First-principles data

BeNi₈ThSi₄ [#140] was studied in r²SCAN, where its theoretical density equals 8.16 g/cm^3, its formation energy with respect to competing phases equals -23 meV atom⁻¹, its E_coh equals 5.34 eV atom⁻¹ and its electronic density of states at the Fermi level N(EF) equals 0.68 per eV per atom.
Within HSE06, IrRhBa₂N₂ [#139] is found to have a computed band gap Eg of 0.1 eV.
TiNdGe [#129] was studied in PBE, where its theoretical density equals 6.47 g/cm^3.
Within r²SCAN, Be₂B₂O₅ [#15] is found to have a net spin moment of 0.0 μ_B/atom.